Computed values

Q: What does RPBE on rescaled r2SCAN geometries give for a free-standing [110] NW (diameter 0.45 nm) of Ir [Fm-3m] (3 atoms per unit cell) (remark: the relaxation wasn't fully converged; functionals differ widely on its moments)?
A: The largest atomic magnetic moment is 0.42 μB, the lowest atomic magnetic moment (negative if opposed to the largest) is 0.22 μB and the net sum of the atomic magnetic moments (per 3-atom cell) is 0.86 μB.

Task: estimate the r2SCAN meta-GGA result for a free-standing (111) slab, 0.22 nm thick, of Rh [Fm-3m] (1 monolayer) (remark: magnetic here, unlike the bulk, perhaps spuriously).
Answer: largest atomic magnetic moment 1.31 μB and net sum of the atomic magnetic moments (per 1-atom cell) 1.31 μB

Task: estimate the r2SCAN meta-GGA result for a free-standing (110) slab, 2.95 nm thick, of AlRu [Pm-3m] (slab of 14 atomic layers, ordered O adlayer (7.9 atoms/nm²) on the top surface) (remark: magnetic here, unlike the bulk, perhaps spuriously; functionals differ widely on its moments).
Answer: largest atomic magnetic moment 0.55 μB, lowest atomic magnetic moment (negative if opposed to the largest) -0.07 μB and net sum of the atomic magnetic moments (per 29-atom cell) 1.26 μB

Task: estimate the RPBE on rescaled r2SCAN geometries result for a free-standing 0.43 nm thick (0001) film of TaN [P-6m2] (3 atomic layers, both faces Ta-terminated) (remark: functionals differ widely on its moments).
Answer: largest atomic magnetic moment 0.11 μB, lowest atomic magnetic moment (negative if opposed to the largest) 0.00 μB and net sum of the atomic magnetic moments (per 3-atom cell) 0.22 μB

Q: What does PBEsol on rescaled r2SCAN geometries give for a free-standing (0001) slab, 0.22 nm thick, of NbSi<sub>2</sub> [P6<sub>2</sub>22] (1 monolayer) (remark: another spin state competes)?
A: The largest atomic magnetic moment is 1.14 μB, the lowest atomic magnetic moment (negative if opposed to the largest) is 0.00 μB and the net sum of the atomic magnetic moments (per 3-atom cell) is 1.14 μB.

Q: What does DFT (PBEsol) give for (0001) cleavage with Sb replacing Co atoms at the fracture plane in Co [P6<sub>3</sub>/mmc] (Sb areal density 4.78 nm⁻², i.e. 1 per 4 in-plane primitive cells, uncharged cell, interlayer spacing 1.98 Å at the cut)?
A: The largest atomic magnetic moment (at a rigid opening of 2.2 Å) is 1.78 μB and the largest atomic magnetic moment (rigidly separated, far apart) is 1.78 μB.

Task: estimate the r2SCAN meta-GGA result for a free-standing (111) slab, 0.61 nm thick, of TiN [Fm-3m] (atomic layers: 5, termination: Ti on both faces) (remark: magnetic here, unlike the bulk, perhaps spuriously).
Answer: largest atomic magnetic moment 0.82 μB, lowest atomic magnetic moment (negative if opposed to the largest) -0.17 μB and net sum of the atomic magnetic moments (per 5-atom cell) 1.47 μB

Q: What does PBEsol on rescaled r2SCAN geometries give for a free-standing (001) slab, 0.39 nm thick, of MoSi<sub>2</sub> [I4/mmm] (3-atomic-layer slab, Si-terminated on both sides, unrelaxed spacing of 1.29 Å to the subsurface Mo layer) (remark: the relaxation wasn't fully converged; functionals differ widely on its moments)?
A: The largest atomic magnetic moment is 0.00 μB.

Q: What does DFT (PBEsol) give for a free-standing (100) slab, 1.84 nm thick, of AlCo [Pm-3m] (atomic layers: 13, termination: Al on both faces)?
A: The largest atomic magnetic moment is 0.51 μB, the lowest atomic magnetic moment (negative if opposed to the largest) is 0.00 μB and the net sum of the atomic magnetic moments (per 13-atom cell) is 1.42 μB.

Task: estimate the r2SCAN meta-GGA result for a free-standing (110) slab, 0.49 nm thick, of ZrN [Fm-3m] (3-atomic-layer-thick film) (remark: magnetic here, unlike the bulk, perhaps spuriously).
Answer: largest atomic magnetic moment 0.24 μB, lowest atomic magnetic moment (negative if opposed to the largest) -0.02 μB and net sum of the atomic magnetic moments (per 6-atom cell) 0.43 μB

Q: What does r2SCAN meta-GGA give for a free-standing (112) slab, 0.46 nm thick, of TiAl<sub>3</sub> [I4/mmm] (D022 structure, 2 atomic layers) (remark: magnetic here, unlike the bulk, perhaps spuriously; functionals differ widely on its moments)?
A: The largest atomic magnetic moment is 0.56 μB, the lowest atomic magnetic moment (negative if opposed to the largest) is -0.56 μB and the net sum of the atomic magnetic moments (per 8-atom cell) is 0.00 μB.

Q: What does PBEsol on rescaled r2SCAN geometries give for a free-standing 0.59 nm thick (001) film of NbAs [I41md] (4 atomic layers, unlike faces with the top one Nb-terminated, with 8.3 F atoms/nm² adsorbed in an ordered layer on the top face) (remark: functionals differ widely on its moments)?
A: The largest atomic magnetic moment is 0.00 μB.

Task: estimate the r2SCAN meta-GGA result for a free-standing 0.63 nm thick (0001) film of VSi2 [P6222] (3 atomic layers) (remark: magnetic here, unlike the bulk, perhaps spuriously).
Answer: largest atomic magnetic moment 1.39 μB, lowest atomic magnetic moment (negative if opposed to the largest) -0.03 μB and net sum of the atomic magnetic moments (per 9-atom cell) 2.79 μB

Q: What does PBEsol on rescaled r2SCAN geometries give for a free-standing (100) slab, 0.75 nm thick, of AlIr [Pm-3m] (atomic layers: 5, termination: Al on both faces)?
A: The largest atomic magnetic moment is 0.06 μB, the lowest atomic magnetic moment (negative if opposed to the largest) is -0.06 μB and the net sum of the atomic magnetic moments (per 5-atom cell) is 0.00 μB.

Task: estimate the PBEsol on rescaled r2SCAN geometries result for a free-standing (112) slab, 1.09 nm thick, of NbP [I4<sub>1</sub>md] (10 atomic layers thick, inequivalent surfaces, Nb termination on top) (remark: functionals differ widely on its moments).
Answer: largest atomic magnetic moment 0.00 μB

Task: estimate the RPBE on rescaled r2SCAN geometries result for a free-standing (100) slab, 1.1 nm thick, of Mo [Im-3m] (slab of 7 atomic layers, ordered N adlayer (10.1 atoms/nm²) on the top surface).
Answer: largest atomic magnetic moment 0.33 μB, lowest atomic magnetic moment (negative if opposed to the largest) -0.02 μB and net sum of the atomic magnetic moments (per 8-atom cell) 0.34 μB

Task: estimate the r2SCAN meta-GGA result for a free-standing [10-10] NW (diameter 1.2 nm) of MoP [P-6m2] (44-atom Mo<sub>22</sub>P<sub>22</sub> repeat unit) (remark: magnetic here, unlike the bulk, perhaps spuriously; functionals differ widely on its moments).
Answer: largest atomic magnetic moment 1.34 μB, lowest atomic magnetic moment (negative if opposed to the largest) -1.11 μB and net sum of the atomic magnetic moments (per 44-atom cell) 2.41 μB

Q: What does PBEsol on rescaled r2SCAN geometries give for a free-standing [2-1-10] NW (diameter 0.96 nm) of Os [P6<sub>3</sub>/mmc] (14 atoms per unit cell) (remark: functionals differ widely on its moments)?
A: The largest atomic magnetic moment is 0.00 μB.

Task: estimate the RPBE on rescaled r2SCAN geometries result for a free-standing 1.51 nm diameter [2-1-10] nanowire of Ru [P63/mmc] (36 atoms per repeat) (remark: functionals differ widely on its moments; its moments gain little, and may vanish with more k-points).
Answer: largest atomic magnetic moment 0.00 μB

Q: What does RPBE on rescaled r2SCAN geometries give for a free-standing [100] NW (diameter 1.08 nm) of CoSi [P2<sub>1</sub>3] (38-atom Co<sub>19</sub>Si<sub>19</sub> repeat unit) (remark: functionals differ widely on its moments)?
A: The largest atomic magnetic moment is 0.83 μB, the lowest atomic magnetic moment (negative if opposed to the largest) is -0.09 μB and the net sum of the atomic magnetic moments (per 38-atom cell) is 4.96 μB.

Q: What does PBEsol on rescaled r2SCAN geometries give for a free-standing [111] NW (diameter 0.44 nm) of AlRh [Pm-3m] (6-atom Al<sub>3</sub>Rh<sub>3</sub> repeat unit) (remark: its moments gain little, and may vanish with more k-points)?
A: The largest atomic magnetic moment is 0.22 μB, the lowest atomic magnetic moment (negative if opposed to the largest) is 0.01 μB and the net sum of the atomic magnetic moments (per 6-atom cell) is 0.69 μB.

Task: estimate the r2SCAN meta-GGA result for (311) cleavage of MgO [Fm-3m] (cleaved between atomic layers 0.63 Å apart, one surface O-terminated and the other Mg-terminated).
Answer: largest atomic magnetic moment (at a rigid opening of 1.9 Å) 0.20 μB, largest atomic magnetic moment (at a rigid opening of 2.6 Å) 0.44 μB and largest atomic magnetic moment (at a rigid opening of 3.6 Å) 0.56 μB

Task: estimate the r2SCAN meta-GGA result for cleavage on the (100) plane of NiAl [Pm-3m] (cut between atomic planes 1.43 Å apart, with Ni outermost on one side and Al on the other) (remark: r2SCAN probably overstates the clean faces' magnetism).
Answer: largest atomic magnetic moment (at a rigid opening of 2.6 Å) 0.39 μB, largest atomic magnetic moment (at a rigid opening of 3.6 Å) 0.45 μB and largest atomic magnetic moment (rigidly separated, far apart) 0.46 μB

Task: estimate the r2SCAN meta-GGA result for a free-standing 1.04 nm diameter [110] nanowire of W [Im-3m] (24 atoms per repeat) (remark: magnetic here, unlike the bulk, perhaps spuriously).
Answer: largest atomic magnetic moment 0.11 μB, lowest atomic magnetic moment (negative if opposed to the largest) -0.08 μB and net sum of the atomic magnetic moments (per 24-atom cell) 0.06 μB

Q: What does r2SCAN meta-GGA give for cleavage on the (100) plane of CoSi2 [Fm-3m] (fluorite-type structure, cut between atomic planes 1.33 Å apart, with Co outermost on one side and Si on the other) (remark: r2SCAN probably overstates the clean faces' magnetism)?
A: The largest atomic magnetic moment (at a rigid opening of 1.9 Å) is 0.52 μB, the largest atomic magnetic moment (at a rigid opening of 2.6 Å) is 0.87 μB, the largest atomic magnetic moment (at a rigid opening of 3.6 Å) is 0.97 μB and the largest atomic magnetic moment (rigidly separated, far apart) is 0.98 μB.

Q: What does r2SCAN meta-GGA give for a free-standing [0001] NW (diameter 0.61 nm) of WC [P-6m2] (8-atom W<sub>4</sub>C<sub>4</sub> repeat unit) (remark: partly reconstructed from the ideal cut; magnetic here, unlike the bulk, perhaps spuriously; functionals differ widely on its moments)?
A: The largest atomic magnetic moment is 0.46 μB, the lowest atomic magnetic moment (negative if opposed to the largest) is -0.19 μB and the net sum of the atomic magnetic moments (per 8-atom cell) is 0.77 μB.

Task: estimate the r2SCAN meta-GGA result for a free-standing [001] NW (diameter 0.48 nm) of TiSi [Pnma] (6-atom Ti<sub>3</sub>Si<sub>3</sub> repeat unit) (remark: partly reconstructed from the ideal cut; magnetic here, unlike the bulk, perhaps spuriously; functionals differ widely on its moments).
Answer: largest atomic magnetic moment 0.86 μB, lowest atomic magnetic moment (negative if opposed to the largest) -0.32 μB and net sum of the atomic magnetic moments (per 6-atom cell) 1.04 μB